Compound	Case	Method	Direction-averaged hole mass m_h (harmonic mean) [m_0]
γ-magnesium dihydride	-0.8% uniaxial strain along [010]	vdW-DF-cx	1.143